First-principles data

tetragonal Co3Fe5Mn2 [P4/mmm, No. 123]; PET-OMat-S (machine-learned potential); G_Hill 85.39 GPa; Hill-averaged Young's modulus 223.3 GPa; single-crystal elastic constant C11 265.6 GPa; single-crystal elastic constant C12 166.0 GPa; single-crystal elastic constant C13 154.4 GPa; single-crystal elastic constant C33 261.8 GPa
FeS [R-3m]; LDA; density of states N(E) averaged over approximately E_F ± 0.4 eV 0.619 states/eV per atom; largest local magnetic moment (spin contribution) 2.734 μ_B; vs experimental value: FeS (hexagonal): ordered moment 4 μB (for Fe, neutron diffraction)